First-principles data

wurtzite AlN (P63mc), Ca on Al's site next to Hf on Al's site, charge -1, spin 1/2, about C1 symmetry, nucleus: Al with 4 N at 1.81 to 1.90 Å, 3.29 Å from the atom with the most spin
functional: r²SCAN on HSE06 geometries
²⁷Al quadrupolar coupling constant: -3.89 MHz
net unpaired spin inside the atomic Voronoi polyhedron: 0.008 electrons